Calculations on interstitial N next to a vacancy of V in Al3V (I4/mmm) (D022 structure) with RPBE + defect scattering theory (remark: not checked against measurements; only the initial slope, as a whole at.% may add far less) yield a direction-averaged residual resistivity per atomic percent in the dilute limit of 162 μΩ cm per at.%. Calculations on randomly distributed Cu_Si substitutional defects in nickel disilicide (Fm-3m) (Si-site fraction 4%, overall site fraction 2.9/100) with r2SCAN on PBEsol geometries yield an approximate relative contribution of nickel to the PDOS at EF of 66 %, an approximate relative contribution of silicon to the PDOS at EF of 32 % and an approximate relative contribution of copper to the PDOS at EF of 2 %. Calculations on an O atom (bonded to 1 In and 3 Zn; 2.89 Å from the defect) at interstitial H (charge -1; as a hydroxyl; nearest metals Zn at 2.2 Å, Zn at 2.2 Å, Zn at 2.6 Å, In at 2.7 Å and In at 2.9 Å) in amorphous In-Zn oxide (In:Zn = 1:2) with LAK on r2SCAN geometries (remark: such values missed their lab check; a learned potential made the glass; it may ionize in a larger cell; metals trap two of the electrons, and in HSE06 such forms are almost never as stable as charge +1) yield a nuclear quadrupole coupling constant C_Q of ¹⁷O of -2.23 MHz. Calculations on randomly distributed F_Si substitutional defects in titanium disilicide (Fddd) (Si-site fraction 9%, overall site fraction 6.2/100) with r2SCAN on PBEsol geometries (remark: many defects may have changed form on relaxing) yield a density of states at the Fermi level of 0.41 states/(eV atom).